We ran r2SCAN on Mn2NiGe (space group P4/mmm) (remark: doubtful) and found that its cell volume per atom is 13.3 Å3/atom.
We ran WC on Ca2LaAgS4 (space group P2/m) (remark: doubtful: it includes the strain energy of another functional's geometry) and found that its formation energy per atom is -1.82 eV/atom.
We ran PBEsol on Sc₈AsPS₄ (space group Amm2, orthorhombic) and found that its computed VBM–CBM gap is 0.00 eV.
When Sn₂In₃Ni₄Sb (space group P3m1, trigonal) (with the lattice vectors of Pd₄In₃Sn₂Sb) is calculated with r2SCAN, the DOS near E_F (about ±0.2 eV) is 0.427 states/eV per atom.
In the lab, unstrained LaB6 (Pm-3m) shows a bulk modulus of 163.2 GPa (single crystal, 300 K, from measured elastic constants, sound velocity). When LaB6 (space group P4/mmm) (on the lattice of PuB6) is calculated with SevenNet-l3i5 (machine-learned potential), the compression modulus is 199 GPa.
We ran SevenNet-0 (machine-learned potential) on Ag3AuIn5Sn3 (space group Cm) and found that its compression modulus is 47 GPa.
We ran MACE-MPA-0 (machine-learned potential) on Zn4GaAlO7 (space group P63/mmc) (remark: without LO-TO splitting) and found that its highest phonon wavenumber at q = 0 (without LO–TO splitting) is 612 cm^-1.
When BaVAsO6 (space group P-31m) is calculated with PET-MAD-S 1.6+D3(BJ) (machine-learned potential), the transverse sound velocity v_t of the polycrystalline aggregate is 3.019 km/s and the θ_D^el is 422.9 K.